DFT results

[hybrid DFT (HSE06)] EuMn2Sb2 (P-3m1): computed least direct gap = 1.58 eV
[r2SCAN+rVV10] C15H13ClI2N2O3 (P-1): computed least direct gap = 2.17 eV, computed band gap with spin-orbit coupling = 2.12 eV
[hybrid DFT (HSE06)] BaMgGeSe4 (P21/m): computed least direct gap = 2.14 eV, computed band gap with spin-orbit coupling = 2.04 eV
[hybrid DFT (HSE06)] CsNaMgTe2 (C2/m): computed least direct gap = 2.85 eV, computed band gap with spin-orbit coupling = 2.64 eV, computed least direct gap with spin-orbit coupling = 2.64 eV